Simulation summary

Task: estimate the HSE06-D3(BJ)//r2SCAN+rVV10 with a ωB97M-V cluster correction result for the reaction N-SiH2Me* + NH3 → N-SiHMe(NH2)* + H2 (co-reactant's ligand exchange; following N-H* + SiH3Me → N-SiH2Me* + H2; the grafted Si is bonded to one NH of the surface) on β-Si3N4(0001) with 6.0 NH2 and 6.0 NH per nm² (1.50 nm² cell) (remark: r2SCAN+rVV10 missed its lab check on barriers).
Answer: ΔE‡ relative to the adsorbed reactants 1.69 eV, E(TS) − E(separated reactants) 1.39 eV, transition-state energy relative to the adsorbed products 1.89 eV and effective barrier with desorption included (largest climb from any state to a later one along the reaction path) 1.69 eV

Q: What does rev-vdW-DF2//r2SCAN+rVV10 give for the reaction O-H* + Ti(NMe2)4 → O-Ti(NMe2)3* + HNMe2 (first ligand exchange) on Ge(100)-2×1 covered by OH and H (one each per dimer), same-side OH arrangement along the dimer row (1.28 nm² surface cell) (remark: r2SCAN+rVV10 missed its lab check on barriers; a lower path may exist)?
A: The activation energy with respect to the adsorbed reactant is 0.06 eV, the apparent barrier referenced to separated reactants is -0.84 eV, the barrier for the back reaction of the adsorbed products is 0.52 eV and the overall reaction barrier, maximum energy rise from any state to a subsequent state, including product desorption is 0.07 eV.

Q: What does HSE06-D3(BJ)//r2SCAN+rVV10 give for the reaction Zn-O-H* + ZnEt2 → Zn-O-ZnEt* + C2H6 (next cycle's ligand exchange; following O-H* + ZnMe2 → O-ZnMe* + CH4 and then O-ZnMe* + H2O → O-Zn(OH)* + CH4; the grafted Zn is bonded to one O and one OH of the surface) on hydroxylated α-cristobalite SiO₂(101) (single silanols, 4.9 OH/nm²) (1.63 nm² supercell) (remark: r2SCAN+rVV10 missed its lab check on barriers; a barrierless path may exist; the reference surface relaxed to a lower form)?
A: The ΔE‡ relative to the adsorbed reactants is 1.20 eV, the E(TS) − E(separated reactants) is 0.50 eV, the transition-state energy relative to the adsorbed products is 1.59 eV and the effective barrier with desorption included (largest climb from any state to a later one along the reaction path) is 1.20 eV.

Task: estimate the r2SCAN+rVV10 result for the reaction O-H* + BCl3 → O-BCl2* + HCl (first ligand exchange) on hydroxylated monoclinic-phase HfO₂(1̄11) at 2.3 terminal plus 2.3 bridging OH per nm² (1.31 nm² supercell) (remark: this method missed its lab check on barriers; a higher saddle may lie on the way; other bonds change too; the saddle may be that of another motion).
Answer: ΔE‡ relative to the adsorbed reactants 0.84 eV

Q: What does r2SCAN+rVV10 give for the etch step (*Si)3SiBr + H2O(g) → (*Si)2SiBr(OH) + *SiH (H2O breaking the Si-Si back bond) on Br/Si(111) at a coverage of one Br on every top-layer Si atom (1.15 nm² surface cell) (remark: this method missed its lab check on barriers; a higher saddle may lie on the way)?
A: The reaction barrier measured from the adsorbed initial state is 2.77 eV and the largest energy rise from any state to a later one on the reaction profile (overall barrier) is 2.77 eV.

Q: What does RPBE//r2SCAN+rVV10 give for the reaction AsH3(g) + CH3* → AsH2* + CH4(g) (exchange with a surface group; the molecule's H atom bonds to the surface group's C atom, and the rest of the molecule stays on the surface) at a surface Ga atom at the trench's edge on otherwise clean GaAs(001)-β2(2×4) (a neighbouring As bears H, 2.55 nm² cell) (remark: not checked against measurements)?
A: The activation energy with respect to the adsorbed reactant is 1.24 eV and the overall reaction barrier, maximum energy rise from any state to a subsequent state, including product desorption is 1.28 eV.

Q: What does r2SCAN+rVV10 give for the reaction O-H* + SnMe4 → O-SnMe3* + CH4 (first ligand exchange) on hydroxylated α-Al₂O₃(0001) surface with 15.3 nm⁻² of bridging OH (1.37 nm² supercell) (remark: this method missed its lab check on barriers)?
A: The ΔE‡ relative to the adsorbed reactants is 1.79 eV, the E(TS) − E(separated reactants) is 1.28 eV, the transition-state energy relative to the adsorbed products is 2.44 eV and the effective barrier with desorption included (largest climb from any state to a later one along the reaction path) is 1.79 eV.